Computed values

C₁₁H₁₂Cl₂N₂S₂ [Fdd2, No. 43]; HSE06; calculated Eg (direct) 3.87 eV; calculated band-gap energy (incl. SOC) 3.81 eV
KSrPtO₃ [C2/m, No. 12]; r2SCAN; Vzz(K) -1.23 ×10²¹ V/m²; η of the EFG at K 0.56; K NQCC (absolute value) 1.79 MHz; highest-frequency K NQR line 0.943 MHz; Vzz(Sr) -2.91 ×10²¹ V/m²; η of the EFG at Sr 0.95
Rb2CdCr2O8·2H2O [P-1]; r2SCAN; average QTAIM atomic volume of Rb 25.6 Å^3; average QTAIM atomic volume of Cd 14.5 Å^3; average QTAIM atomic volume of Cr 7.3 Å^3; average QTAIM atomic volume of O 17.5 Å^3; average QTAIM atomic volume of H 1.8 Å^3
Ni₅Ru [Cmmm, No. 65]; r2SCAN; plasma frequency 5.09 eV; square root of the mean-square Fermi velocity 3.78 ×10⁵ m/s; interconnect figure of merit ρλ 9.34 ×10⁻¹⁶ Ω m²; minimum plasma energy ħω_p 4.82 eV; largest principal value of ωp 5.53 eV; ρ0λ along the best axis 8.43 ×10⁻¹⁶ Ω m²
Au3Sn2Ge [Cmc21]; r2SCAN; ε″ (interband, 0.5 eV) 94; ε″ (interband, 0.75 eV) 66; ε″ (interband, 1 eV) 44; ε″ (interband, 1.25 eV) 36; ε″ (interband, 1.5 eV) 37; ε″ (interband, 2 eV) 27
AgPuF5 [C2/c]; r2SCAN+U; per-atom electron population of the occupied F(2p) states 5.5; VBM-referenced center of mass of the occupied F 2p partial DOS -3.85 eV
YMg₁₁Au [C2/m, No. 12]; r2SCAN; number of electrons per f.u. not assigned to any atom 4.35
Pt4AgZn5 [P4/mmm]; r2SCAN; ε′(633 nm) -7.6; ε2 at 633 nm 13
La₆In₅Sn [Cmmm, No. 65]; r2SCAN; width of the energy range where the principal components of Re ε differ in sign 0.00 eV; avg. Im ε_inter for λ from 800 to 2500 nm 42
Tl2UBr8 [C2/m]; r2SCAN+rVV10; calculated energy gap 0.0 eV
CsHgBr₃ [C2/c, No. 15]; r2SCAN+rVV10; average QTAIM atomic volume of Cs 41.1 Å^3; average QTAIM atomic volume of Hg 22.1 Å^3; average QTAIM atomic volume of Br 38.7 Å^3
Fr₂LiAlBi₂ [Ibam, No. 72]; r2SCAN+rVV10; Vzz(Fr) -4.64 ×10²¹ V/m²; η of the EFG at Fr 0.55; Vzz(Li) 0.084 ×10²¹ V/m²; η of the EFG at Li 0.42; Li NQCC (absolute value) 0.081 MHz; highest-frequency Li NQR line 0.042 MHz
SrAgZnAl2 [Imm2]; r2SCAN; average QTAIM atomic volume of Sr 19.5 Å^3; average QTAIM atomic volume of Ag 26.0 Å^3; average QTAIM atomic volume of Zn 23.6 Å^3; average QTAIM atomic volume of Al 19.3 Å^3
V₄O₃F₉ [P1, No. 1]; r2SCAN+U; average partial charge on vanadium by Bader partitioning 2.27 e; average partial charge on oxygen by Bader partitioning -0.90 e; average partial charge on fluorine by Bader partitioning -0.71 e
Ga₄SnSb₂Te [I4̄2m, No. 121]; HSE06; calculated energy gap 0.8 eV
In₇Ga₂Sn₂ [C2/m, No. 12]; r2SCAN; ε″ (interband, 3 eV) 5.7; ε″ (interband, 5 eV) 1.3
KC₄O₃SF₉ [P1̄, No. 2]; r2SCAN+rVV10; 11 component of the elastic stiffness tensor in Voigt notation 30.6 GPa; 12 component of the elastic stiffness tensor in Voigt notation 12.5 GPa; 13 component of the elastic stiffness tensor in Voigt notation 9.7 GPa; 22 component of the elastic stiffness tensor in Voigt notation 28.8 GPa; 23 component of the elastic stiffness tensor in Voigt notation 11.4 GPa; 33 component of the elastic stiffness tensor in Voigt notation 36.5 GPa
YBiPuO2 [I4mm]; r2SCAN; net magnetization 1.0 μ_B/atom
BaRu(BO₃)₂ [R3̄, No. 148]; r2SCAN; mh* (ab plane) 1.9 m0
MgCdMnF₆ [P3̄1c, No. 163]; r2SCAN+U shifted to the HSE06 gap; direct absorption onset at α = 1 μm⁻¹ 5.37 eV; calculated absorption threshold measured from the band-gap energy 0.99 eV; direct absorption onset at α = 10 μm⁻¹ 7.71 eV; direct absorption coefficient at 589 nm 0.00 per μm; η_max of an ideal 0.5 μm thick solar cell (direct transitions only) 0.0 %
RhPtIn₂ [P4/mmm, No. 123]; r2SCAN; ε′(633 nm) -1.3; ε2 at 633 nm 10
CaNbWO6 [Pc]; r2SCAN+U; CBM effective mass 3.00 m0
HfMnP [P6̄2m, No. 189]; r2SCAN; first-neighbor distance r(Mn–P) 2.39 Å; first-neighbor distance r(Hf–P) 2.65 Å
Mn2Os(CN)6 [P-31m]; r2SCAN; G-modulus 29.3 GPa; elastic modulus 77.2 GPa; Poisson's ratio 0.32; volumetric mass density 3.56 g/cc; bulk modulus 66.2 GPa; Ranganathan–Ostoja-Starzewski anisotropy index 1.5
TlPuBr₄ [C2/m, No. 12]; r2SCAN+rVV10 shifted to the HSE06 gap; direct absorption onset at α = 1 μm⁻¹ 3.47 eV; calculated absorption threshold measured from the band-gap energy 0.56 eV; direct absorption onset at α = 10 μm⁻¹ 5.18 eV; direct absorption coefficient at 589 nm 0.00 per μm; η_max of an ideal 0.5 μm thick solar cell (direct transitions only) 2.5 %
Cd2P2O7·2H2O [P-1]; r2SCAN; heat of formation -1.7 eV atom⁻¹
Mg₂Pd₂Pt₃ [C2/m, No. 12]; r2SCAN; Fermi-level density of states 0.66 per eV per atom
NbMnPt₂ [P4/mmm, No. 123]; r2SCAN; ε″ (interband, 0.5 eV) 18; ε″ (interband, 0.75 eV) 20; ε″ (interband, 1 eV) 20; ε″ (interband, 1.25 eV) 32; ε″ (interband, 1.5 eV) 36; ε″ (interband, 2 eV) 37
Mg2NbBO6 [Pnma]; r2SCAN + SOC; spin splitting ΔEVB 0.00 meV; spin-splitting coefficient αVB 0.00 eV Å; spin splitting of the conduction band 0.00 meV; k-linear conduction-band spin-splitting coefficient 0.00 eV Å
La₂Bi₂Ti₃O₁₂ [I4/mmm, No. 139]; HSE06; calculated energy gap 3.6 eV
CuTi₂Te₄ [Fd3̄m, No. 227]; r2SCAN+rVV10; magnetization 0.068 T; spin polarization at EF 84 %
Cs₆Br₂Cl₃F [C2/m, No. 12]; r2SCAN+rVV10; per-atom electron population of the occupied Cs(5p) states 6.0; VBM-referenced center of mass of the occupied Cs 5p partial DOS -6.13 eV; per-atom electron population of the occupied Br(4p) states 5.8; VBM-referenced center of mass of the occupied Br 4p partial DOS -0.20 eV; per-atom electron population of the occupied Cl(3p) states 5.8; VBM-referenced center of mass of the occupied Cl 3p partial DOS -0.52 eV